PBEsol run on VSi₂ (space group I4/mmm, no. 139) finished: lowest zone-center optical phonon frequency (negative if imaginary) = 307.5 cm⁻¹